Q: What does HSE06 hybrid DFT give for Ge at an interstitial site near the interface between HfO₂/SiO₂ and strained Si₀.₇₅Ge₀.₂₅(001) (in-plane lattice parameter of Si) (2.3 Å into the amorphous SiO2 from interface 4, the lower (001) face of Si0.75Ge0.25 against SiO2, bonded to 3 O at charge +2, bonded to 1 H + 1 O + 1 Si at charge 0) (remark: one site in one model; one charge is only metastable; the defect moves or rebonds away from this site; this method missed its lab check; includes rebonding)?
A: The vertical level above valence band of Si0.75Ge0.25 (charge +1 to 0) is 1.14 eV, the relaxation energy after the vertical transition (charge +1 to 0) is 1.91 eV and the mass-weighted displacement ΔQ between the charge states (+1/0) is 14.1 amu^½ Å.

Q: What does HSE06 hybrid DFT give for V_Si close to the interface of Si grown pseudomorphically on Si₀.₇₅Ge₀.₂₅(001) (7.4 Å into the Si from interface 1, at a site bonded to 4 Si) (remark: one site in one model; one charge is only metastable; this method missed its lab check)?
A: The vertical level above valence band of Si0.75Ge0.25 (charge +1 to 0) is 0.08 eV, the relaxation energy after the vertical transition (charge +1 to 0) is 0.13 eV and the mass-weighted displacement ΔQ between the charge states (+1/0) is 5.5 amu^½ Å.